compound & experiment & method & formation enthalpy [eV per atom] \\
\hline
α-AlLiO6Si2 & formation enthalpy -3053.5 kJ/mol, or -3.1647 eV/atom (α-spodumene, 298.15 K) & HSE06+D3 & -3.0 \\